HSE predicts that LiVMoS4 [Pmma] has a computed E_gap of 1.22 eV.
HSE predicts that BeSi2CN2 [I-4m2] has a volume of 8.9 Å³/atom.
GGA-PBEsol gives BaZrN2 [P4/nmm] a shear modulus μ of 40 GPa and a Young modulus of 108 GPa.
r²SCAN gives TiTcO4 [P-42_1m] a shear modulus μ of 104 GPa and a Young modulus of 272 GPa.
r²SCAN predicts that W2NiPt3 [Pmmn] has a crystal density of 19.31 g/cm³, an energy relative to the most stable decomposition products of 33 meV/atom, a cohesive energy per atom of 6.52 eV/atom and a Fermi-level density of states of 0.54 per eV per atom.
r²SCAN (on a learned potential's structures, which DFT didn't relax again where its forces were small, with any size correction from that potential's own relaxations) gives cubic perovskite SrGeO3 an interstitial Cu migration barrier along the lowest-energy path of 1.00 eV.
r²SCAN predicts that MnRhB2 [P21/c] has a bulk modulus of 235 GPa.
r²SCAN predicts that RhPd3Si2 [Pn-3m] has a crystal density of 8.86 g/cm³, an energy relative to the most stable decomposition products of -5 meV/atom, a cohesive energy per atom of 5.24 eV/atom and a Fermi-level density of states of 0.18 per eV per atom.